First-principles data

| crystal | case | method | net Hirshfeld charge on the Pt atom [e] | integrated spin density on the Pt atom (Hirshfeld partitioning) |
|---|---|---|---|---|
| gaseous PtMe3(OH)⁺ | doublet, rearranged, cation of: hydroxotrimethylplatinum | ωB97X-D3(BJ) | 0.60 | 0.57 |